Within PBE+D3(BJ), ordered GaTe0.5Se0.5 in Cm, monoclinic is found to have a cell volume per atom of 26.6 Å3/atom.
TiRuO3 in R3c, rhombohedral (under 5 GPa pressure) was studied in DFT (PBEsol), where its cell volume per atom equals 9.8 Å3/atom.